{"compound": "diamond cubic elemental silicon", "system": "Al_Si-Fe_i, charge +1, spin 2, about Cs symmetry, nucleus: Si with 4 Si at 2.34 to 2.36 Å, 4.81 Å from the atom with the most spin, mean of 2 alike", "method": "HSE06 hybrid DFT", "remark": "the isotropic part lacks core polarization", "²⁹Si isotropic hyperfine coupling constant [MHz]": -3.65, "A_dip(²⁹Si) (A∥ = A_iso + 2A_dip) [MHz]": -1.32}
{"compound": "4H-carborundum", "system": "O_C-O_C, 4H polytype, charge +1, spin 1/2, on the hexagonal site of C and the hexagonal site of C, about C1 symmetry, nucleus: Si with 1 O at 1.68 Å, 2 C at 1.87 to 1.88 Å and 1 Si at 2.36 Å, 3.06 Å from the atom with the most spin", "method": "DD-PBE0 on HSE06 geometries", "remark": "this charge is never the stable one; the isotropic part lacks core polarization", "²⁹Si isotropic hyperfine coupling constant [MHz]": -51.0, "A_dip(²⁹Si) (A∥ = A_iso + 2A_dip) [MHz]": -9.40}